Calculated properties

Within r²SCAN, substitutional P on the Si site adjacent to a Si-on-Hf antisite defect (P_Si–Si_Hf) in hafnon (hafnium silicate) (charge +1, atom: P with 4 O at 1.51 to 1.56 Å, part of the defect) is found to have a ground-state partial charge on phosphorus from Bader analysis of 3.77 e.